According to r²SCAN+rVV10, Pnma SrRuO3(100) on C2/m Pt3Si(10-1) has a W_sep of 2.33 J m⁻², a closest atomic contact across the interface of 1.67 angstrom and a Φ(film) − Φ(substrate) of -1.78 eV.
According to r²SCAN, ZrCuSiP (112) (P4/nmm) has a surface energy γ of 1.55 J m⁻².
At the r²SCAN+rVV10 with HSE06 band edges level, Pm-3m ZrRu(100) on P42/mbc PdSe(001) (remark: this method failed a lab check: a barrier's change between two metals on one substrate) shows an n-type barrier height of 0.151 eV and a p-type barrier height of 0.757 eV.
At the r²SCAN+rVV10 level, ZrSiO4(100) (zircon type) covered by CuPd(110) (remark: this method failed a lab check: a work of adhesion's change between two substrates) shows a W_sep of 1.01 J m⁻², a min(W_sep, 2γ_metal) of 1.01 J m⁻² and an equilibrium wetting angle θeq of 119 °.
At the HSE06 + SOC level, AlAs/In0.5625Al0.4375As on GaAs0.5625Sb0.4375(001) shows a CBM of the second layer relative to the first layer of -0.171 eV, a VBM of the first layer relative to the second layer of -0.215 eV, a computed energy gap of the first layer of 1.69 eV and a computed energy gap of the second layer of 1.31 eV.
According to r²SCAN with HSE06 band edges, MnRh on top of amorphous Al2O3 (remark: a learned potential made the glass; doubtful) has a p-type barrier height of 3.83 eV.
According to r²SCAN+rVV10 with HSE06 band edges, the CaZn2As2(0001)/monoclinic HfZrO4(001) [ferroelectric hafnia (100)] heterojunction has a VBM of the film relative to the substrate of 4.40 eV and a CBM of the film relative to the substrate of -0.103 eV.
At the r²SCAN+rVV10 level, NaTmS2(10-14) grown on CuGaS2(110) shows a W_sep of 0.675 J m⁻², a closest atomic contact across the interface of 2.36 angstrom and an interfacial dipole of -1.62 eV.